1. Ca2H2(CN2) (space group P-3m1): DFT-HSE06 calculated least direct gap 4.93 eV, calculated band gap with spin-orbit coupling 4.03 eV
2. Ag1 F4 Y1 (space group Pnma): DFT-HSE06 calculated least direct gap 4.39 eV, calculated band gap with spin-orbit coupling 4.31 eV
3. HfVSi2O7 (space group C2): r2SCAN+U calculated least direct gap 2.59 eV, calculated band gap with spin-orbit coupling 2.55 eV
4. Na1 Sb1 (space group P2_1/c): r2SCAN+rVV10 calculated least direct gap 0.88 eV, calculated band gap with spin-orbit coupling 0.68 eV [measured: band gap = 0.82 eV]